DFT (PBEsol) run on ThNi2Si2 (I4/mmm), (102) surface, no spin finished: work function = 4.27 eV